Computed values

| Compound | Symmetry | Functional | Result |
|---|---|---|---|
| NiB | Pnma, #62 | DFT-r2SCAN | relative change in cell parameter a (%) for a relative volume change of 1% 0.39; axial strain εb (%) at a volume strain of 1% 0.32; percent change in lattice parameter c per 1% change in volume 0.29 |
| NaPrO2 | I41/amd, #141 | DFT-r2SCAN | relative change in cell parameter a (%) for a relative volume change of 1% 0.08; percent change in lattice parameter c per 1% change in volume 0.83 |
| trechmannite AgAsS2 | - | DFT-r2SCAN | relative change in cell parameter a (%) for a relative volume change of 1% 0.02; percent change in lattice parameter c per 1% change in volume 0.95 |
| In2AsP | P-4m2, #115 | r2SCAN+rVV10 | relative change in cell parameter a (%) for a relative volume change of 1% 0.34; percent change in lattice parameter c per 1% change in volume 0.33 |
| VCr2C | Cmcm, #63 | DFT-r2SCAN | relative change in cell parameter a (%) for a relative volume change of 1% 0.32; axial strain εb (%) at a volume strain of 1% 0.38; percent change in lattice parameter c per 1% change in volume 0.30 |
| NiAs-type NbS | P63/mmc | DFT-r2SCAN | relative change in cell parameter a (%) for a relative volume change of 1% 0.39; percent change in lattice parameter c per 1% change in volume 0.22 |
| ZnCN2 | I-42d, #122 | DFT-r2SCAN | relative change in cell parameter a (%) for a relative volume change of 1% 0.63; percent change in lattice parameter c per 1% change in volume -0.26 |
| LaIr2O6 | P-31m, #162 | DFT-r2SCAN | relative change in cell parameter a (%) for a relative volume change of 1% 0.18; percent change in lattice parameter c per 1% change in volume 0.65 |
| Nb2Co2InSb | I-42d, #122 | DFT-r2SCAN | relative change in cell parameter a (%) for a relative volume change of 1% 0.33; percent change in lattice parameter c per 1% change in volume 0.33 |
| InMoO4 | Cmmm | r2SCAN+U | relative change in cell parameter a (%) for a relative volume change of 1% 0.33; axial strain εb (%) at a volume strain of 1% 0.47; percent change in lattice parameter c per 1% change in volume 0.20 |
| Co3(C2O4)(SeO3)2 | C2/m, #12 | r2SCAN+U | relative change in cell parameter a (%) for a relative volume change of 1% 0.20; axial strain εb (%) at a volume strain of 1% 0.37; percent change in lattice parameter c per 1% change in volume 0.58 |
| YbHg3 | P63/mmc, #194 | DFT-r2SCAN | relative change in cell parameter a (%) for a relative volume change of 1% 0.37; percent change in lattice parameter c per 1% change in volume 0.27 |